compound; system; theory; remark; result
amorphous Ga-Zn mixed oxide with a molar Ga-to-Zn ratio of 1:2; O atom (bonded to 1 Ga and 2 Zn at 1.86 to 2.00 Å), pristine, quenched model 6; r²SCAN with semicore states; "such values missed their lab check; a learned potential made the glass"; NQCC C_Q for ¹⁷O 5.00 MHz
amorphous In-Ga oxide (In:Ga = 3:1); "O atom (bonded to 3 In; 2.96 Å from the defect) at an O vacancy (charge +2; the missing O was bonded to 3 In and 1 Ga; nearest metals In at 2.1 Å, In at 2.2 Å, In at 2.6 Å, Ga at 2.6 Å and In at 3.6 Å)"; HSE06 on r²SCAN geometries; "such values missed their lab check; a learned potential made the glass"; NQCC C_Q for ¹⁷O 6.05 MHz
amorphous In-Ga oxide (In:Ga = 1:1); "O atom (bonded to 3 Ga; 3.35 Å from the defect) at an O vacancy (charge +2; the missing O was bonded to 4 In; nearest metals In at 2.1 Å, In at 2.2 Å, In at 2.2 Å, In at 2.2 Å and Ga at 3.4 Å)"; DFT-r2SCAN; "such values missed their lab check; a learned potential made the glass"; "NQCC C_Q for ¹⁷O 5.33 MHz; η (EFG) 0.27"
a-In–Ga–Zn–O with cation ratio In:Ga:Zn = 1:4:1; "O atom (bonded to 1 In and 2 Ga; to 2 Ga without the defect; 3.13 Å from the defect) at an O vacancy holding one H (charge -1; as H on metal; the missing O was bonded to 3 Ga; nearest metals Ga at 1.5 Å, Ga at 2.1 Å, Ga at 2.4 Å, Ga at 3.7 Å and Ga at 3.8 Å)"; HSE06 on r²SCAN geometries; "such values missed their lab check; a learned potential made the glass; metals trap two of the electrons, and in HSE06 such forms are almost never as stable as charge +1"; NQCC C_Q for ¹⁷O 5.88 MHz
amorphous Ga-Zn mixed oxide with a molar Ga-to-Zn ratio of 5:1; "O atom (bonded to 2 Ga and 1 Zn; to 2 Ga and 2 Zn without the defect; 1.88 Å from the defect) at an O vacancy holding two H (charge +2; as one H on metal and a hydroxyl; the missing O was bonded to 3 Ga; nearest metals Ga at 1.8 Å, Ga at 2.0 Å, Ga at 2.2 Å, Ga at 3.1 Å and Zn at 3.6 Å)"; LAK on r²SCAN geometries; "such values missed their lab check; a learned potential made the glass"; NQCC C_Q for ¹⁷O 5.24 MHz
amorphous In-Zn mixed oxide with a molar In-to-Zn ratio of 1:1; "O atom (bonded to 2 In and 2 Zn; 3.53 Å from the defect) at an O vacancy (charge +2; the missing O was bonded to 3 In and 1 Zn; nearest metals Zn at 1.8 Å, In at 2.5 Å, In at 2.7 Å, In at 2.7 Å and Zn at 3.0 Å)"; DFT-r2SCAN; "such values missed their lab check; a learned potential made the glass; includes a lasting rearrangement of the glass"; "NQCC C_Q for ¹⁷O 3.08 MHz; η (EFG) 0.53"
amorphous Ga-Zn mixed oxide with a molar Ga-to-Zn ratio of 1:1; "O atom (bonded to 2 Ga and 1 Zn; 2.98 Å from the defect) at interstitial H (charge +1; as a hydroxyl; nearest metals Ga at 2.3 Å, Ga at 2.3 Å, Zn at 2.4 Å, Ga at 2.7 Å and Zn at 3.0 Å)"; HSE06 on r²SCAN geometries; "such values missed their lab check; a learned potential made the glass; includes a lasting rearrangement of the glass"; NQCC C_Q for ¹⁷O 4.04 MHz
amorphous In-Zn mixed oxide with a molar In-to-Zn ratio of 1:3; "O atom (bonded to 3 Zn; 3.95 Å from the defect) at interstitial H (charge +1; as a hydroxyl; nearest metals Zn at 2.2 Å, Zn at 2.3 Å, Zn at 2.5 Å, Zn at 2.7 Å and Zn at 2.7 Å)"; HSE06 on r²SCAN geometries; "such values missed their lab check; a learned potential made the glass"; NQCC C_Q for ¹⁷O 3.66 MHz
amorphous Ga-Zn mixed oxide with a molar Ga-to-Zn ratio of 2:1; "O atom (bonded to 3 Ga; 3.61 Å from the defect) at interstitial H (charge -1; as H on metal; nearest metals Ga at 1.5 Å, Ga at 3.3 Å, Zn at 3.3 Å, Ga at 3.3 Å and Ga at 3.4 Å)"; LAK on r²SCAN geometries; "such values missed their lab check; a learned potential made the glass; usually not the lowest form at this charge; includes a lasting rearrangement of the glass"; NQCC C_Q for ¹⁷O 5.65 MHz
InGaZnO4 (amorphous, quench rate = 3 K/ps); "O atom (bonded to 2 Ga and 1 Zn; 2.28 Å from the defect) at an O vacancy with one H 2.4 Å away (charge -1; as H on metal; the missing O was bonded to 2 Ga and 1 Zn; the metals nearest to the vacant site are Zn at 1.4 Å, Ga at 1.4 Å, Ga at 2.0 Å, Zn at 3.4 Å and Zn at 3.7 Å)"; HSE06 on r²SCAN geometries; "such values missed their lab check; a learned potential made the glass; it may ionize in a larger cell; metals trap two of the electrons, and in HSE06 such forms are almost never as stable as charge +1"; NQCC C_Q for ¹⁷O -6.55 MHz
amorphous In-Zn mixed oxide with a molar In-to-Zn ratio of 2:1; "O atom (bonded to 3 In and 1 Zn; to 2 In and 1 Zn without the defect; 2.95 Å from the defect) at interstitial H (charge -1; as H on metal; nearest metals In at 1.8 Å, In at 1.9 Å, In at 3.0 Å, In at 3.4 Å and Zn at 3.7 Å)"; HSE06 on r²SCAN geometries; "such values missed their lab check; a learned potential made the glass; usually not the lowest form at this charge; includes a lasting rearrangement of the glass"; NQCC C_Q for ¹⁷O -2.31 MHz
amorphous Ga-Zn mixed oxide with a molar Ga-to-Zn ratio of 1:5; "O atom (bonded to 1 Ga and 3 Zn; 3.15 Å from the defect) at interstitial H (charge +1; as a hydroxyl; nearest metals Zn at 2.4 Å, Zn at 2.5 Å, Zn at 2.5 Å, Zn at 2.6 Å and Zn at 2.8 Å)"; LAK on r²SCAN geometries; "such values missed their lab check; a learned potential made the glass; includes a lasting rearrangement of the glass"; NQCC C_Q for ¹⁷O 3.51 MHz
a-In–Ga–Zn–O with cation ratio In:Ga:Zn = 5:1:3; "O atom (bonded to 2 In and 1 Zn; to 2 In and 2 Zn without the defect; 2.79 Å from the defect) at an O vacancy holding one H (charge -1; as H on metal; the missing O was bonded to 2 In and 2 Zn; nearest metals In at 1.7 Å, In at 2.0 Å, Zn at 2.3 Å, Zn at 2.9 Å and Ga at 3.6 Å)"; LAK on r²SCAN geometries; "such values missed their lab check; a learned potential made the glass; it may ionize in a larger cell; metals trap two of the electrons, and in HSE06 such forms are almost never as stable as charge +1"; NQCC C_Q for ¹⁷O 4.32 MHz
amorphous In-Ga mixed oxide with a molar In-to-Ga ratio of 1:5; O atom (bonded to 2 In and 2 Ga at 1.84 to 2.52 Å), pristine, quenched model 3; r²SCAN with semicore states; "such values missed their lab check; a learned potential made the glass"; NQCC C_Q for ¹⁷O 3.47 MHz
a-In–Ga–Zn–O with cation ratio In:Ga:Zn = 2:1:3; O atom (bonded to 2 In and 2 Zn at 1.95 to 2.16 Å), pristine, quenched model 4; r²SCAN with semicore states; "such values missed their lab check; a learned potential made the glass"; NQCC C_Q for ¹⁷O -2.01 MHz
amorphous In-Ga-Zn oxide (In:Ga:Zn = 1:3:6); "O atom (bonded to 1 In, 1 Ga and 1 Zn; 3.04 Å from the defect) at an O vacancy (charge 0; the missing O was bonded to 1 In, 1 Ga and 2 Zn; nearest metals In at 1.6 Å, Ga at 1.9 Å, Zn at 2.1 Å, Zn at 2.1 Å and Zn at 3.5 Å)"; LAK on r²SCAN geometries; "such values missed their lab check; a learned potential made the glass"; NQCC C_Q for ¹⁷O 3.66 MHz